Computed values

Li2SrGe (#59) was studied in GGA-PBE, where its volume equals 23.2 Å³/atom.